- InNa [Pm3̄m, cubic]: PBE density of states within about 0.4 eV of the Fermi energy 0.504 states/eV per atom
- Be5Pd [Cm], neutral Be vacancy (site 3 of 3), under -0.5% of biaxial strain in the (110) plane, 36-atom cell: PBE density of states within about 0.4 eV of the Fermi energy 0.148 states/eV per atom
- Pt₃SrBa₂Sb₃ [R32, rhombohedral]: PBE density of states within about 0.4 eV of the Fermi energy 0.566 states/eV per atom, arithmetic mean of the Voigt and Reuss shear moduli 20.42 GPa, aggregate Young's modulus Y (VRH) 54.79 GPa, largest normal-mode wavenumber at the simulation cell's Brillouin-zone center 184.2 cm-1, Poisson's ratio from the Hill-averaged bulk and shear moduli 0.342, polycrystalline longitudinal sound velocity 3.246 km/s
- SrSnP [P4/nmm]: SCAN (remark: doubtful: the average over energy may be far from the value at the Fermi level itself, and can even change the other way) density of states within about 0.4 eV of the Fermi energy 0.253 states/eV per atom
- NbAsP [Cm, monoclinic]: PBE density of states within about 0.4 eV of the Fermi energy 0.161 states/eV per atom
- ReTa [Cmmm, orthorhombic], Hf_{Ta}, 1 in every 16 substituted: PBEsol density of states within about 0.4 eV of the Fermi energy 0.509 states/eV per atom
- Al: revPBE density of states within about 0.4 eV of the Fermi energy 0.419 states/eV per atom
- PtCuAl4 [R-3m], Cd substituting for Al (4-fold site), 1 in 16: LDA density of states within about 0.4 eV of the Fermi energy 0.345 states/eV per atom